DFT results

r²SCAN+rVV10 with HSE06 band edges run on monolayer Bi2Te3 on Au(100) (remark: this method failed a lab check: a barrier's change between two contacts, against spectra) finished: electron barrier = -0.728 eV, hole barrier = 1.166 eV
r2SCAN run on IrMnTi₂ (P4/mmm) finished: field gradient Vzz (Ir) = 23.7 ×10²¹ V/m², field gradient's asymmetry (Ir) = 0.00, quadrupole coupling size (Ir) = 468 MHz, highest NQR line (Ir) = 234 MHz
r²SCAN+rVV10 run on UAcRb₂Se₄ (P2/m) finished: net moment = 0.38 μB per atom
r²SCAN+SOC run on Pd₂RhFe (P4mm) finished: orbital moments (spins along c, Fe) = 0.066 μB, orbital moments (spins along c, Rh) = 0.068 μB, orbital moments (spins along a, Fe) = 0.056 μB, orbital moments (spins along a, Rh) = 0.070 μB
r²SCAN+SOC run on Ga₅Co₄Mn (P4/mmm) finished: magnetic anisotropy constant = -0.16 MJ/m³, magnetic anisotropy energy = -0.024 meV per magnetic atom
r2SCAN run on Au₄CaGe (Pmma) finished: field gradient's asymmetry (Ge) = 0.01
r²SCAN+SOC run on KMoS₂O₈ (P3̄) finished: magnetic anisotropy constant = -0.28 MJ/m³, magnetic anisotropy energy = -0.29 meV per magnetic atom
r²SCAN+SOC run on In₅NiCo₄ (P4/mmm) finished: magnetic anisotropy constant = 0.19 MJ/m³, magnetic anisotropy energy = 0.044 meV per magnetic atom
r2SCAN run on Au₄Rb₆F (P4/mnc) finished: field gradient Vzz (Au) = -16.2 ×10²¹ V/m², field gradient's asymmetry (Au) = 0.56, quadrupole coupling size (Au) = 214 MHz, highest NQR line (Au) = 113 MHz
HSE06+SOC run on Bi3ScSe6 (P21/m), electrons finished: Seebeck coefficient at 900 K (doping 1e+21 per cm³) = -29 μV/K
r2SCAN run on Au₄Pd₄Ta (I4/mmm) finished: field gradient Vzz (Au) = 7.08 ×10²¹ V/m², field gradient's asymmetry (Au) = 0.36, quadrupole coupling size (Au) = 93.7 MHz, highest NQR line (Au) = 47.8 MHz
r2SCAN run on Y5Pd4Au (P4/mmm), 197Au Mössbauer spectrum finished: quadrupole splitting (Au) = -0.06 mm/s, field gradient Vzz (Au) = -0.59 ×10²¹ V/m², field gradient's asymmetry (Au) = 0.00
r2SCAN run on OsCoCsP₂ (I4̄m2) finished: field gradient Vzz (Os) = 18.0 ×10²¹ V/m², field gradient's asymmetry (Os) = 0.00, quadrupole coupling size (Os) = 374 MHz, highest NQR line (Os) = 187 MHz
r²SCAN+SOC run on KMnGa2(PO4)3·2H2O (C2/c) finished: magnetic anisotropy constant = 0.0035 MJ/m³, magnetic anisotropy energy = 0.0063 meV per magnetic atom
HSE06+SOC run on InAlP (In fraction 0.5)/Ge on Ge(110) (remark: this method failed a lab check: barrier for electrons) finished: electron barrier from the first layer into the second = -0.189 eV
r2SCAN run on Au₂HfMg (P4/mmm) finished: quadrupole coupling size (Hf) = 453 MHz, highest NQR line (Hf) = 97.0 MHz, field gradient Vzz (Au) = -3.74 ×10²¹ V/m², field gradient's asymmetry (Au) = 0.00, quadrupole coupling size (Au) = 49.5 MHz, highest NQR line (Au) = 24.8 MHz
r²SCAN+SOC run on ordered In₀.₂₅Al₀.₇₅Te (P6₃mc), holes (remark: The undoped crystal's own electrons and holes change the coefficient by 10 μV/K or more up to 10¹⁸ per cm³ at 900 K, and the second set's often at heavier doping and lower temperature too. Those values hang on the gap, and on giving electrons and holes the same relaxation time. r2SCAN usually makes a gap too narrow. HSE06 gives these bands a gap of 1.27 eV) finished: Seebeck coefficient at 300 K (doping 1e+21 per cm³) = 9 μV/K
r²SCAN with HSE06 band edges run on ferroelectric orthorhombic HfO₂, Bi at the Hf position (Bi_Hf), growth conditions most conducive to defect formation (remark: further charges may be stable) finished: formation energy with Fermi level in mid gap = 0.39 eV
r2SCAN run on SnRh₂Y (P4/mmm) finished: energy above hull = 42 meV/atom
r²SCAN+SOC run on alpha-V₂O₅ (Pmmn) finished: undoped Seebeck coefficient (900 K) = 243 μV/K
r²SCAN+rVV10 run on Zn3In2Se6 (R3) finished: rms displacement along one axis at 0 K (Zn) = 0.050 Å, rms displacement along one axis at 0 K (In) = 0.042 Å, rms displacement along one axis at 0 K (Se) = 0.044 Å
r²SCAN+rVV10 run on NpBi₃Rb₃S₈ (R3̄m) finished: electrons per atom (filled shells, Np 5f) = 3.9, band centre from the valence band top (filled shells, Np 5f) = -0.77 eV, electrons per atom (filled shells, S 3p) = 4.8, band centre from the valence band top (filled shells, S 3p) = -2.15 eV
HSE06+SOC run on double perovskite NbLuBa₂O₆, holes finished: Seebeck coefficient at 900 K (doping 1e+18 per cm³) = 868 μV/K, Seebeck coefficient at 900 K (doping 1e+19 per cm³) = 670 μV/K, Seebeck coefficient at 900 K (doping 1e+20 per cm³) = 472 μV/K, Seebeck coefficient at 900 K (doping 1e+21 per cm³) = 274 μV/K
HSE06+SOC run on Ni₃Zn₂O₈ (C2/m), holes finished: Seebeck coefficient at 300 K (doping 1e+18 per cm³) = 737 μV/K, Seebeck coefficient at 300 K (doping 1e+19 per cm³) = 538 μV/K, Seebeck coefficient at 300 K (doping 1e+20 per cm³) = 341 μV/K, Seebeck coefficient at 300 K (doping 1e+21 per cm³) = 152 μV/K
r²SCAN+SOC run on Al₂Mn (C2/c) finished: orbital moments (spins along b, Mn) = 0.019 μB, orbital moments (spins along [0.19 0 1], Mn) = 0.018 μB
r2SCAN run on rutile NbO₂ finished: daylight through a 10 nm film = 76 %
r2SCAN run on Zn₈Au₂Rh (C2/m) finished: field gradient Vzz (Au) = 9.16 ×10²¹ V/m², field gradient's asymmetry (Au) = 0.12, quadrupole coupling size (Au) = 121 MHz, highest NQR line (Au) = 60.8 MHz
r2SCAN run on Ba4IrAu (I4/mcm), 193Ir Mössbauer spectrum finished: quadrupole splitting (Ir) = -2.47 mm/s, field gradient Vzz (Ir) = -14.8 ×10²¹ V/m², field gradient's asymmetry (Ir) = 0.73
r²SCAN+SOC run on AlMn₆Si (P4/mmm) finished: orbital moments (spins along a, Si) = -0.002 μB, orbital moments (spins along b, Si) = 0.001 μB
r²SCAN+rVV10 run on USm₃Rb₃S₈ (R3̄m) (remark: 4f levels left out) finished: formation energy with spin-orbit coupling = -2.074 eV/atom
r2SCAN run on Np₂UNa₃N₆ (C2/m) finished: energy above hull = 22 meV/atom
r2SCAN run on Ca5Pt (C2/m) finished: field gradient Vzz (Pt) = -18.7 ×10²¹ V/m², field gradient's asymmetry (Pt) = 0.04